Simulation summary

Mn6O11F (Cm); r2SCAN+U; Bader volume averaged over Mn sites 6.8 Å³; Bader volume averaged over O sites 11.0 Å³; Bader volume averaged over F sites 10.3 Å³